DFT results

| Crystal | Space group | Case | Functional | Remark | Result |
|---|---|---|---|---|---|
| alpha-quartz SiO2 | P3221 | Ge on Si's site next to a vacancy of O, charge -1, spin 1/2, about C1 symmetry, nucleus: Si with 4 O at 1.57 to 1.63 Å, 3.27 Å from the atom with the most spin | DD-PBE0 on HSE06 geometries | a lower, rearranged state exists; the isotropic part lacks core polarization | isotropic hyperfine constant a(²⁹Si) -29.8 MHz; anisotropic ²⁹Si hyperfine constant b (A∥ = a + 2b) -2.44 MHz |
| (2×1)-reconstructed Si<sub>0.5</sub>Ge<sub>0.5</sub>(100) with each dimer atom capped by a single H | - | surface Si atom (bonded to H, Si and 2 Ge; 0.1 Å below the surface's top heavy atom; one of 2 alike) | r²SCAN on r²SCAN+rVV10 geometries | one random arrangement of the alloy | ground-state Bader charge of Si 0.84 e; Q<sub>Bader</sub> of Si (final state, incl. core-hole charge) -0.29 e |
| Si(100)-(2×1) passivated with one F per dimer atom (two per dimer) | - | etch step (*Si)2GeF2 + HF(g) → (*Si)GeF3 + *SiH (HF breaking the Ge-Si back bond; once the site has reacted with 1 F2; Ge in place of the reacting Si atom), lateral cell area of 1.18 nm² | HSE06-D3(BJ)//r²SCAN+rVV10 | not checked against measurements | binding energy of the reactant on the surface before reaction (negative if bound) -0.27 eV; reaction energy with the separated reactants as the zero of energy -0.06 eV |
| β-Si3N4(0001) with 6.0 NH2 and 6.0 NH per nm² | - | O atom (in a molecule with no bond to the surface; bonded to H and C; donating an H bond to N) of intact adsorbed HCOOH, coverage 0.67 per nm² | HSE06 ΔSCF on r²SCAN+rVV10 geometries | its lab check passed, but had no case like this | O 1s core-level binding energy (CLBE, from the surface's pre-adsorption vacuum level, aligned to one measured peak) 537.06 eV |